Computed values

Compound & Space group & System & Method & Wad on Al(111) (r²SCAN+rVV10) [J/m^2] & Ratio of work of adhesion to work of cohesion for the interface with Al(111) (DFT, r2SCAN+rVV10) & Al(111) interface energy σ_int from r2SCAN+rVV10 [J/m^2] \\
\hline
HfNiSi & Pnma & partner: Al(111) & r2SCAN+rVV10 & 3.18 & 1.45 & 0.68 \\